Calculated properties

| Formula | Symmetry | Case | Method | Remark | Result | measured |
|---|---|---|---|---|---|---|
| TlZnCl3 | Pnma | - | r²SCAN+rVV10 | - | net magnetization 0.00 Bohr magnetons per atom | - |
| ZnSe incorporating 38% ZnS and 10^15.6 nitrogen atoms per cm³, grown at 600 °C with anion share 0.35 under a hydrogen pressure of 10^0 bar and subsequently heat-treated at 600 °C | - | - | r²SCAN | hydrogen from H2 or its compound with the anion, whichever gives it the lower chemical potential; an upper limit | log10 of the compensating charge concentration in cm⁻³ 12 | - |
| intermetallic Pd2Ga3 | P-3m1 | - | r²SCAN | - | volume 16.2 Å^3/atom | - |
| KAuH2 (potassium gold hydride) | R-3m | - | HSE06 | - | calculated electronic band gap 3.98 eV | - |
| YAuGe (yttrium gold germanide) | P63mc | (10-10) slab | GGA-PBE | - | surface energy 1.33 J m⁻² | - |
| CsLi2Cl3 | I4/mmm | - | HSE06 | - | calculated minimum vertical gap between the valence and conduction bands 7.06 eV | - |
| Gd2CH2 | P-3m1 | - | r²SCAN | - | formation energy -0.57 eV atom⁻¹ | - |
| cubic YHO | F-43m | - | PBEsol, at the ground state's structure | - | Ce(III) 5d level depth below EC (est.) 0.60 eV | - |
| LiZn2GaO4 (lithium zinc gallium oxide) | Pc | - | r²SCAN | - | ΔE vs. competing phases 2 meV atom⁻¹ | - |
| Hg3MoO6 | C2 | - | r²SCAN+rVV10 | - | formation energy -1.07 eV atom⁻¹ | - |
| AcAlGe (actinium aluminum germanide) | Imma | (112) slab | r²SCAN | - | work function Φ 3.62 eV | - |
| ZrAsP | Pnma | - | LDA | - | volume 17.0 Å^3/atom | - |
| WS2 incorporating 25% WSe2 and 10^20.5 tantalum atoms per cm³, grown at 850 °C with anion share 0.6 under a hydrogen pressure of 10^−3 bar and subsequently heat-treated at 775 °C | - | - | r²SCAN | hydrogen from H2 or its compound with the anion, whichever gives it the lower chemical potential | common logarithm of the number of holes per cubic centimeter 20.50; supersaturation in energy terms -0.130 eV | - |
| intermetallic La3Al | Pm-3m | - | GGA-PBE | - | calculated density 5.96 g/cc; ΔE vs. competing phases 23 meV atom⁻¹; atomisation energy per atom 4.22 eV atom⁻¹; DOS at the Fermi level 1.49 per eV per atom | density 5.576 g/cm³ (cubic, X-ray density) |
| HfO2: monoclinic HfO2 with 1 Si and 2 H added, and 1 Hf and 1 O removed, in charge state −2, structure a43e76 | - | - | PBEsol | - | relative energy (starting structure = 0) -1.02 eV | - |
| MoS2: monolayer MoS2 with 3 H added and 1 S removed, structure d3396c | - | - | PBEsol | - | relative energy (starting structure = 0) -0.08 eV | - |